r2SCAN run on Y3Rh2AgIn3 in P-62m finished: plasma frequency ω_p = 4.2 eV, rms Fermi velocity = 0.50 ×10⁶ m/s, total DOS at the Fermi level (both spins) = 0.57 per eV per atom, electron–phonon coupling constant λ = 0.44, transport e-ph coupling strength (λ_tr) = 0.48, λ_tr-weighted median phonon energy = 12 meV
r2SCAN run on Ca2MgPt2 in Immm finished: plasma frequency ω_p = 5.0 eV, rms Fermi velocity = 0.71 ×10⁶ m/s, ħω_ln = 13 meV, λ-weighted rms phonon frequency √⟨ω²⟩ = 17 meV, λ⟨ω²⟩ = 65 meV², energy below which phonons contribute 50% of the EPC constant λ = 13 meV
PBEsol with spin–orbit coupling run on GeSbTe3 in R3m finished: plasma frequency ω_p = 4.8 eV, rms Fermi velocity = 0.69 ×10⁶ m/s, total DOS at the Fermi level (both spins) = 0.53 per eV per atom, electron–phonon coupling constant λ = 0.59, transport e-ph coupling strength (λ_tr) = 0.63, λ_tr-weighted median phonon energy = 8.3 meV
r2SCAN run on Ta2Se in P4/nmm finished: ω_p (E ∥ a) = 3.1 eV, c-axis plasma frequency = 1.7 eV
r2SCAN run on Zr4Sb2AsP in P-3m1 finished: ω_p (E ∥ a) = 2.6 eV, c-axis plasma frequency = 2.0 eV
PBEsol with spin–orbit coupling run on Ta2V3Si in P63/mmc finished: plasma frequency ω_p = 3.4 eV, rms Fermi velocity = 0.27 ×10⁶ m/s, total DOS at the Fermi level (both spins) = 0.88 per eV per atom, electron–phonon coupling constant λ = 0.77, transport e-ph coupling strength (λ_tr) = 0.74, λ_tr-weighted median phonon energy = 23 meV
PBEsol with spin–orbit coupling run on permingeatite (Cu3SbSe4) finished: plasma frequency ω_p = 2.2 eV, rms Fermi velocity = 0.37 ×10⁶ m/s, ħω_ln = 10 meV, λ-weighted rms phonon frequency √⟨ω²⟩ = 14 meV, λ⟨ω²⟩ = 51 meV², energy below which phonons contribute 50% of the EPC constant λ = 8.7 meV
PBEsol with spin–orbit coupling run on Hf2Au in I4/mmm finished: plasma frequency ω_p = 3.7 eV, rms Fermi velocity = 0.50 ×10⁶ m/s, total DOS at the Fermi level (both spins) = 0.41 per eV per atom, electron–phonon coupling constant λ = 0.38, transport e-ph coupling strength (λ_tr) = 0.41, λ_tr-weighted median phonon energy = 6.1 meV
r2SCAN run on GaZr3N2 in P63/mmc finished: plasma frequency ω_p = 3.0 eV, rms Fermi velocity = 0.33 ×10⁶ m/s, ħω_ln = 24 meV, λ-weighted rms phonon frequency √⟨ω²⟩ = 34 meV, λ⟨ω²⟩ = 700 meV², energy below which phonons contribute 50% of the EPC constant λ = 24 meV
r2SCAN run on Sc3TlB in Pm-3m finished: plasma frequency ω_p = 2.9 eV, rms Fermi velocity = 0.29 ×10⁶ m/s, total DOS at the Fermi level (both spins) = 0.79 per eV per atom, electron–phonon coupling constant λ = 0.60, transport e-ph coupling strength (λ_tr) = 0.63, λ_tr-weighted median phonon energy = 19 meV
r2SCAN run on La8As4Se3S in R-3m finished: plasma frequency ω_p = 3.9 eV, rms Fermi velocity = 0.67 ×10⁶ m/s, total DOS at the Fermi level (both spins) = 0.38 per eV per atom, electron–phonon coupling constant λ = 0.25, transport e-ph coupling strength (λ_tr) = 0.29, λ_tr-weighted median phonon energy = 14 meV
PBEsol with spin–orbit coupling run on HfZr2B6 in P6/mmm finished: ω_p (E ∥ a) = 4.5 eV, c-axis plasma frequency = 4.3 eV
r2SCAN run on Ca3Cu4Zn4 in I-43m finished: plasma frequency ω_p = 3.5 eV, rms Fermi velocity = 0.53 ×10⁶ m/s, ħω_ln = 12 meV, λ-weighted rms phonon frequency √⟨ω²⟩ = 15 meV, λ⟨ω²⟩ = 56 meV², energy below which phonons contribute 50% of the EPC constant λ = 13 meV
r2SCAN run on SrNi2Al9 in P6/mmm finished: ω_p (E ∥ a) = 3.9 eV, c-axis plasma frequency = 4.8 eV
PBEsol with spin–orbit coupling run on Hf3Cu4Si2 in P-62m finished: ω_p (E ∥ a) = 2.3 eV, c-axis plasma frequency = 2.3 eV
r2SCAN run on Y5Ge3 in P63/mcm finished: plasma frequency ω_p = 1.7 eV, rms Fermi velocity = 0.23 ×10⁶ m/s, total DOS at the Fermi level (both spins) = 0.51 per eV per atom, electron–phonon coupling constant λ = 0.28, transport e-ph coupling strength (λ_tr) = 0.32, λ_tr-weighted median phonon energy = 14 meV